First-principles data

- Ag₅Pb₂O₆ (P-31m), relaxed using the r2SCAN functional: HSE06 + Boltzmann transport with a constant mean free path (remark: the same calculation in r2SCAN missed its lab check) low-field ordinary Hall constant at 295 K for a field applied along the a direction (positive if hole-like) -7.09 ×10⁻¹⁰ m³/C, low-field ordinary Hall coefficient RH at 295 K for B ∥ c -12.7 ×10⁻¹⁰ m³/C, orientationally averaged weak-field ordinary Hall coefficient at 295 K -8.96 ×10⁻¹⁰ m³/C
- SrAu2Ge2 (I4/mmm), r2SCAN structure: r2SCAN + spin-orbit coupling + Boltzmann transport with a constant relaxation time (remark: the same calculation in r2SCAN missed its lab check on Hall coefficients for a constant mean free path) low-field ordinary Hall constant at 295 K for a field applied along the a direction (positive if hole-like) 2.50 ×10⁻¹⁰ m³/C, low-field ordinary Hall coefficient RH at 295 K for B ∥ c -1.41 ×10⁻¹⁰ m³/C, orientationally averaged weak-field ordinary Hall coefficient at 295 K 1.20 ×10⁻¹⁰ m³/C
- YCI (C2/m), r2SCAN structure, axes b < a < c: r2SCAN + Boltzmann transport with a constant relaxation time (remark: this method missed its lab check on Hall coefficients for a constant mean free path; without dispersion, so weakly bound layers or chains may lie too far apart; so anisotropic that a polycrystal's value can lie far from the mean; numerically unsure, as it hardly conducts in one direction) orientationally averaged weak-field ordinary Hall coefficient at 295 K 13.3 ×10⁻¹⁰ m³/C
- ZrNi2Al5 (I4/mmm), r2SCAN structure: HSE06 + Boltzmann transport with a constant relaxation time (remark: the same calculation in r2SCAN missed its lab check on Hall coefficients for a constant mean free path; so anisotropic that a polycrystal's value can lie far from the mean) low-field ordinary Hall constant at 295 K for a field applied along the a direction (positive if hole-like) 0.506 ×10⁻¹⁰ m³/C, low-field ordinary Hall coefficient RH at 295 K for B ∥ c -0.490 ×10⁻¹⁰ m³/C, orientationally averaged weak-field ordinary Hall coefficient at 295 K 0.174 ×10⁻¹⁰ m³/C
- Ba₃Pb₅ (Cmcm), r2SCAN-optimized geometry with lattice parameters b < a < c: HSE06 + Boltzmann transport with a constant relaxation time (remark: the same calculation in r2SCAN missed its lab check on Hall coefficients for a constant mean free path) low-field ordinary Hall constant at 295 K for a field applied along the a direction (positive if hole-like) 6.50 ×10⁻¹⁰ m³/C, ordinary low-field Hall coefficient RH for B ∥ b at 295 K (negative for electrons) 11.2 ×10⁻¹⁰ m³/C, low-field ordinary Hall coefficient RH at 295 K for B ∥ c -1.76 ×10⁻¹⁰ m³/C, orientationally averaged weak-field ordinary Hall coefficient at 295 K 5.32 ×10⁻¹⁰ m³/C
- LuNiGe₃ (Cmmm), r²SCAN meta-GGA geometry, axes labelled b, a, c from longest to shortest: r2SCAN + spin-orbit coupling + Boltzmann transport with a constant mean free path (remark: the same calculation in r2SCAN missed its lab check; a component's sign depends on the scattering that is assumed; so anisotropic that a polycrystal's value can lie far from the mean) low-field ordinary Hall constant at 295 K for a field applied along the a direction (positive if hole-like) -0.657 ×10⁻¹⁰ m³/C, ordinary low-field Hall coefficient RH for B ∥ b at 295 K (negative for electrons) 4.50 ×10⁻¹⁰ m³/C, low-field ordinary Hall coefficient RH at 295 K for B ∥ c -2.08 ×10⁻¹⁰ m³/C, orientationally averaged weak-field ordinary Hall coefficient at 295 K 0.590 ×10⁻¹⁰ m³/C
- Au₃Cd₅ (I4/mcm), relaxed using the r2SCAN functional: r2SCAN + spin-orbit coupling + Boltzmann transport with a constant relaxation time (remark: the same calculation in r2SCAN missed its lab check on Hall coefficients for a constant mean free path) low-field ordinary Hall constant at 295 K for a field applied along the a direction (positive if hole-like) -4.41 ×10⁻¹⁰ m³/C, low-field ordinary Hall coefficient RH at 295 K for B ∥ c -7.96 ×10⁻¹⁰ m³/C, orientationally averaged weak-field ordinary Hall coefficient at 295 K -5.59 ×10⁻¹⁰ m³/C
- LuSn2 (Cmcm), r2SCAN structure, axes c < a < b: PBEsol + Boltzmann transport with a constant relaxation time (remark: the same calculation in r2SCAN missed its lab check on Hall coefficients for a constant mean free path; the mean Hall coefficient's sign depends on the scattering that is assumed) low-field ordinary Hall constant at 295 K for a field applied along the a direction (positive if hole-like) -0.899 ×10⁻¹⁰ m³/C, ordinary low-field Hall coefficient RH for B ∥ b at 295 K (negative for electrons) -1.43 ×10⁻¹⁰ m³/C, low-field ordinary Hall coefficient RH at 295 K for B ∥ c -1.85 ×10⁻¹⁰ m³/C, orientationally averaged weak-field ordinary Hall coefficient at 295 K -1.39 ×10⁻¹⁰ m³/C
- Y₂B₃C₂ (Cmmm), r2SCAN-relaxed structure, a < c < b: r2SCAN + Boltzmann transport with a constant mean free path (remark: this method missed its lab check; a component's sign depends on the scattering that is assumed; the bands' parts of the mean Hall coefficient nearly cancel, so unequal scattering could change even its sign) low-field ordinary Hall constant at 295 K for a field applied along the a direction (positive if hole-like) -0.470 ×10⁻¹⁰ m³/C, ordinary low-field Hall coefficient RH for B ∥ b at 295 K (negative for electrons) -1.49 ×10⁻¹⁰ m³/C, low-field ordinary Hall coefficient RH at 295 K for B ∥ c 2.52 ×10⁻¹⁰ m³/C, orientationally averaged weak-field ordinary Hall coefficient at 295 K 0.185 ×10⁻¹⁰ m³/C
- Sc5Re2C7 (Cmmm), r2SCAN structure, axes c < a < b: r2SCAN + spin-orbit coupling + Boltzmann transport with a constant mean free path (remark: the same calculation in r2SCAN missed its lab check; a component's sign depends on the scattering that is assumed; so anisotropic that a polycrystal's value can lie far from the mean) low-field ordinary Hall constant at 295 K for a field applied along the a direction (positive if hole-like) 6.22 ×10⁻¹⁰ m³/C, ordinary low-field Hall coefficient RH for B ∥ b at 295 K (negative for electrons) -2.60 ×10⁻¹⁰ m³/C, low-field ordinary Hall coefficient RH at 295 K for B ∥ c 16.0 ×10⁻¹⁰ m³/C, orientationally averaged weak-field ordinary Hall coefficient at 295 K 6.53 ×10⁻¹⁰ m³/C
- Ni2B (I4/mcm): r2SCAN + Boltzmann transport with electron-phonon scattering (remark: this method missed its lab check on Hall coefficients for a constant mean free path) low-field ordinary Hall constant at 295 K for a field applied along the a direction (positive if hole-like) 1.03 ×10⁻¹⁰ m³/C, low-field ordinary Hall coefficient RH at 295 K for B ∥ c -0.637 ×10⁻¹⁰ m³/C, orientationally averaged weak-field ordinary Hall coefficient at 295 K 0.478 ×10⁻¹⁰ m³/C, Hall mobility μH limited by electron-phonon scattering (T = 295 K, from orientationally averaged quantities) 6.0 cm²/(V s)
- LuCoGa₅ (P4/mmm), relaxed using the r2SCAN functional: r2SCAN + spin-orbit coupling + Boltzmann transport with a constant mean free path (remark: the same calculation in r2SCAN missed its lab check; the mean Hall coefficient's sign depends on the scattering that is assumed) low-field ordinary Hall constant at 295 K for a field applied along the a direction (positive if hole-like) 3.21 ×10⁻¹⁰ m³/C, low-field ordinary Hall coefficient RH at 295 K for B ∥ c -2.59 ×10⁻¹⁰ m³/C, orientationally averaged weak-field ordinary Hall coefficient at 295 K 1.28 ×10⁻¹⁰ m³/C